First-principles data

Formula	System	Method	Total magnetic moment per cell [Bohr magnetons]	Maximum spin magnetic moment on a single atom [Bohr magnetons]
orthorhombic AgGaS2	antimony substituting for sulfur (SbS) (site 2 of 2), 1 out of 16	r2SCAN+D4	1	0.255